Simulation summary

According to PBEsol, Ga₄InIrDy [P4/mmm, No. 123] has a formation energy of -0.57 eV per atom. At the MACE-MPA-0 (machine-learned potential) level, Ga₃Fe₃Mn₂ [Pmmm, No. 47] shows a shear modulus (Hill average) of 47.77 GPa, a Young's modulus (Hill average) of 126.8 GPa, a Poisson's ratio (Hill average) of 0.327, a longitudinal speed of sound in a polycrystal of 4.871 km/s, a transverse speed of sound in a polycrystal of 2.471 km/s and an elastic Debye temperature of 351.5 K. According to HSE06, NbAg₃O₄ [I4̄2m, No. 121] has a mean electron effective mass of 0.59 electron masses. At the PBEsol level, CaSrRb₂AsP [Pm, No. 6] (+1.5% [100] uniaxial strain) shows a hole mass (harmonic mean over directions) of 1.014 m_e, an energy relative to the unstrained cell of 0.588 meV/atom and a uniaxial stress, positive in tension of 0.386 GPa. According to PET-OMat-S+D3(BJ) (machine-learned potential), C₁₈H₁₂P₄ [P1̄, No. 2] has a lowest optical phonon at the zone centre (negative if imaginary) of 39.10 cm⁻¹. At the WC level, Al₄Cu₂Co [Cmmm, No. 65] shows a computed band gap of 0.00 eV. According to HSE06, AlIrLu [P6̄2m, No. 189] (remark: without LO-TO splitting) has a highest zone-center phonon frequency of 329 cm⁻¹. According to r2SCAN+D3(BJ), Re₂TiS₄Se₂ [P3m1, No. 156] (at a pressure of 1 GPa) has a density of states within about 0.2 eV of the Fermi level of 0.554 states/eV per atom. At the PET-OMat-S (machine-learned potential) level, NbCoAl5 [P4/mmm] (remark: without LO-TO splitting) shows a highest zone-center phonon frequency of 369 cm⁻¹. At the MACE-MPA-0 (machine-learned potential) level, Sn₇Si₂C₃ [Cm, No. 8] shows a volume of 22.5 Å³ per atom. According to r2SCAN-L, Rb2InGaAs2O [Cm] (remark: doubtful) has a hole mass (harmonic mean over directions) of 0.402 m_e. At the HSE06 level, Cu₂Pd₇ [C2/m, No. 12] shows a formation energy of -0.11 eV per atom. According to PBEsol, Ge₂N₂O [Imm2, No. 44] (under biaxial strain of +2% in the (100) plane) has a hole mass (harmonic mean over directions) of 1.309 m_e, an energy relative to the unstrained cell of 5.527 meV/atom and a mean in-plane stress, positive in tension of 3.462 GPa. According to PBEsol, CsLiO8BrCl [R3m] has a mean electron effective mass of 0.93 electron masses. According to PBEsol, Re₂V₂C₃ [C2/m, No. 12] has a volume of 10.0 Å³ per atom. According to r2SCAN, In₅NSb₄ [Cmmm, No. 65] has a density of states within about 0.2 eV of the Fermi level of 0.436 states/eV per atom.